Simulation summary

* Zr2VSe6 (P-31m, no. 162): HSE12s (remark: doubtful: the run may have ended in a false, metastable or unconverged electronic or spin state) density of electronic states g(E) within roughly 0.4 eV on either side of the Fermi level 0.298 states/eV per atom, spin polarization ratio near the Fermi energy 29.03 %, maximum site-projected spin moment 1.886 μB
* Al2AgCu5 (P4/mmm): PET-OMat-S (machine-learned potential) elastic stiffness coefficient c44 77.64 GPa, Hill-averaged Poisson ratio 0.380, vL (polycrystal) 4.663 km/s, isotropic aggregate VS 2.052 km/s, Debye temperature ΘD from the average sound velocity 291.9 K